DFT results

OsSiS in #31, temperature: 300, mass of: Os, mass: 300.0 | Boltzmann equation in the hybrid HSE06, with Os's mass set to 300 | share of the lattice thermal conductivity that is tunnelling between modes at 300 K by the Boltzmann equation in HSE06, with one element's mass changed 0.16 % | share of the heat-carrying phonons' scattering that is by four-phonon collisions at 300 K by the Boltzmann equation in HSE06, with one element's mass changed 1.9 % | free path beyond which half of the heat is carried at 300 K by the Boltzmann equation in HSE06, with one element's mass changed 198.7 nm | lattice thermal conductivity along a at 300 K by the Boltzmann equation in HSE06, with one element's mass changed 46.06 W/(m K) | lattice thermal conductivity along b at 300 K by the Boltzmann equation in HSE06, with one element's mass changed 36.82 W/(m K) | lattice thermal conductivity along c at 300 K by the Boltzmann equation in HSE06, with one element's mass changed 35.49 W/(m K)
Rb3Ca2Mo2O8(AsO4) in C2/c, temperature: 300, mass of: Rb, mass: 144.0 | Boltzmann equation in the hybrid HSE06, with Rb's mass set to 144 | share of the lattice thermal conductivity that is tunnelling between modes at 300 K by the Boltzmann equation in HSE06, with one element's mass changed 44.46 % | share of the heat-carrying phonons' scattering that is by four-phonon collisions at 300 K by the Boltzmann equation in HSE06, with one element's mass changed 27.4 % | free path beyond which half of the heat is carried at 300 K by the Boltzmann equation in HSE06, with one element's mass changed 4.1 nm | lattice thermal conductivity along a at 300 K by the Boltzmann equation in HSE06, with one element's mass changed 0.77 W/(m K) | lattice thermal conductivity along b at 300 K by the Boltzmann equation in HSE06, with one element's mass changed 0.58 W/(m K) | lattice thermal conductivity along c at 300 K by the Boltzmann equation in HSE06, with one element's mass changed 0.77 W/(m K)
Pt$_2$SnO$_6$ in #12, temperature: 300, mass of: Pt, mass: 55.0 | Boltzmann equation in the hybrid HSE06, with Pt's mass set to 55 | share of the lattice thermal conductivity that is tunnelling between modes at 300 K by the Boltzmann equation in HSE06, with one element's mass changed 0.29 % | share of the heat-carrying phonons' scattering that is by four-phonon collisions at 300 K by the Boltzmann equation in HSE06, with one element's mass changed 6.9 % | free path beyond which half of the heat is carried at 300 K by the Boltzmann equation in HSE06, with one element's mass changed 113.4 nm | lattice thermal conductivity along a at 300 K by the Boltzmann equation in HSE06, with one element's mass changed 36.81 W/(m K) | lattice thermal conductivity along b at 300 K by the Boltzmann equation in HSE06, with one element's mass changed 97.87 W/(m K) | lattice thermal conductivity along c at 300 K by the Boltzmann equation in HSE06, with one element's mass changed 30.06 W/(m K)
double perovskite Ba$_2$ScSbO$_6$, temperature: 300, mass of: Ba, mass: 40.0 | Boltzmann equation in the hybrid HSE06, with Ba's mass set to 40 | share of the lattice thermal conductivity that is tunnelling between modes at 300 K by the Boltzmann equation in HSE06, with one element's mass changed 3.71 % | share of the heat-carrying phonons' scattering that is by four-phonon collisions at 300 K by the Boltzmann equation in HSE06, with one element's mass changed 11.4 % | free path beyond which half of the heat is carried at 300 K by the Boltzmann equation in HSE06, with one element's mass changed 30.9 nm | lattice thermal conductivity along a at 300 K by the Boltzmann equation in HSE06, with one element's mass changed 11.21 W/(m K) | lattice thermal conductivity along b at 300 K by the Boltzmann equation in HSE06, with one element's mass changed 11.21 W/(m K) | lattice thermal conductivity along c at 300 K by the Boltzmann equation in HSE06, with one element's mass changed 11.21 W/(m K)
RhBO$_3$ in #167, temperature: 300, mass of: Rh, mass: 27.0 | Boltzmann equation in the hybrid HSE06, with Rh's mass set to 27 | share of the lattice thermal conductivity that is tunnelling between modes at 300 K by the Boltzmann equation in HSE06, with one element's mass changed 0.70 % | share of the heat-carrying phonons' scattering that is by four-phonon collisions at 300 K by the Boltzmann equation in HSE06, with one element's mass changed 4.3 % | free path beyond which half of the heat is carried at 300 K by the Boltzmann equation in HSE06, with one element's mass changed 87.6 nm | lattice thermal conductivity along a at 300 K by the Boltzmann equation in HSE06, with one element's mass changed 84.41 W/(m K) | lattice thermal conductivity along b at 300 K by the Boltzmann equation in HSE06, with one element's mass changed 84.41 W/(m K) | lattice thermal conductivity along c at 300 K by the Boltzmann equation in HSE06, with one element's mass changed 85.80 W/(m K)